Calculated properties

amorphous silver-antimony-tellurium-selenium (6 at.% Ag, 38 at.% Sb, 20 at.% Te and 36 at.% Se); r2SCAN with HSE06's shift (remark: a learned potential made the glass); refractive index at 1550 nm: 4.007
amorphous germanium-silicon-arsenic-selenium (28 at.% Ge, 10 at.% Si, 10 at.% As and 52 at.% Se); r2SCAN with HSE06's shift (remark: a learned potential made the glass); refractive index at 1550 nm: 2.845
amorphous Si39.9O20.4N39.6; r2SCAN+rVV10 (remark: a learned potential made the glass); density: 2.913 g/cm³; Young's modulus: 205 GPa; mean coordination of the cations: 4.00; mean bond length: 1.712 Å; formation energy: -1.62 eV/atom
amorphous Si26.5Ca13O49.6N10.9; r2SCAN with HSE06's shift (remark: a learned potential made the glass); computed Tauc gap: 5.68 eV; refractive index at 633 nm: 1.678
amorphous Nb-Pb-O (cation ratio Nb:Pb = 50:50); r2SCAN with HSE06's shift (remark: a learned potential made the glass); computed Tauc gap: 3.85 eV; refractive index at 633 nm: 2.304
amorphous germanium-tellurium-selenium (16 at.% Ge, 22 at.% Te and 62 at.% Se); r²SCAN (remark: a learned potential made the glass); static dielectric constant: 12.1
amorphous Ta59Zr28Hf13 oxide; r²SCAN (remark: a learned potential made the glass); static dielectric constant: 22.4
amorphous germanium-silicon-tellurium-selenium (27 at.% Ge, 24 at.% Si, 23 at.% Te and 26 at.% Se); r2SCAN with HSE06's shift (remark: a learned potential made the glass; this method failed a lab check: Tauc gap, between like materials); computed Tauc gap: 0.908 eV
amorphous Al-Hf-O (cation ratio Al:Hf = 56:44); r²SCAN (remark: a learned potential made the glass); static dielectric constant: 14.5
amorphous germanium-silicon-tellurium-selenium (44 at.% Ge, 23 at.% Si, 20 at.% Te and 13 at.% Se); r2SCAN+rVV10 (remark: a learned potential made the glass); density: 4.673 g/cm³; Young's modulus: 51.6 GPa; mean coordination: 3.36; mean bond length: 2.489 Å; formation energy: 0.0567 eV/atom
amorphous Hf-Y-Ta-O (cation ratio Hf:Y:Ta = 45:31:24); r2SCAN+rVV10 (remark: a learned potential made the glass); density: 8.012 g/cm³; Young's modulus: 125 GPa; mean coordination of the cations: 6.46; mean bond length: 2.152 Å; formation energy: -3.61 eV/atom
amorphous In71Ga16Mg13 oxide; r2SCAN with HSE06's shift (remark: a learned potential made the glass); refractive index at 633 nm: 2.079